First-principles data

r2SCAN+rVV10 gives the etch step (*O)SiF3 + HBr(g) → *OH + SiBrF3(g) (HBr breaking the last Si-O back bond; once the site has reacted with 2 HF) on (101) surface of α-cristobalite SiO$_{2}$ with a single-silanol density of 4.9 nm⁻² (cell area 1.63 nm²) (remark: the saddle covers only a later part of the step) a zero-point correction to the activation barrier (from the start of the path) of 0.02 eV and a zero-point correction to the transition-state energy (relative to the separated reactants) of 0.09 eV. r2SCAN+rVV10 predicts that the reaction SiCl2(g) + H* → SiHCl2* (insertion in a surface bond) at a surface Si atom that is rebonded to a step on hydrogen-terminated Si(001)-2×1 surface with SB steps in the rebonded configuration (4.73 nm² supercell) has a zero-point correction to the activation barrier (from the adsorbed state) of -0.01 eV, a zero-point correction to the transition-state energy (relative to the separated reactants) of 0.00 eV, a zero-point correction to the adsorption energy before reaction of 0.01 eV and a zero-point correction to the reaction energy (from the separated reactants to the product) of 0.07 eV. r2SCAN+rVV10 gives the reaction Si2H5* → SiH2* + SiH3* (decomposition of an adsorbed fragment; the group's SiH3 moves to a surface Ge atom that is three or more bonds from its site, and its Si atom bonds to a surface Ge atom that is two bonds from its site) at the two atoms of one dimer (Ge-Si2H5 and Ge-H) on otherwise clean Si(001)-2×1, with its top layer of Ge (2.36 nm² cell) a zero-point correction to the activation barrier of -0.06 eV.